{"compound": "Cs4Sb2O5", "space_group": "#38", "method": "DFT-HSE06", "calculated least direct gap [eV]": 3.52}
{"compound": "RbI7", "space_group": "#14", "method": "DFT-HSE06", "calculated least direct gap [eV]": 1.53}
{"compound": "Li3AgTe2", "space_group": "#224", "method": "DFT-HSE06", "calculated least direct gap [eV]": 1.83}
{"compound": "MgSnI4", "space_group": "#162", "method": "DFT-HSE06", "calculated least direct gap [eV]": 3.05}
{"compound": "CsAg(NO3)2", "space_group": "#12", "method": "DFT-HSE06", "calculated least direct gap [eV]": 4.49}
{"compound": "NaLiTa2O6", "space_group": "#146", "method": "DFT-HSE06", "calculated least direct gap [eV]": 5.00}
{"compound": "lanarkite (Pb2O(SO4))", "method": "DFT-HSE06", "calculated least direct gap [eV]": 4.50}
{"compound": "Ba2PI", "space_group": "#166", "method": "DFT-HSE06", "calculated least direct gap [eV]": 1.91}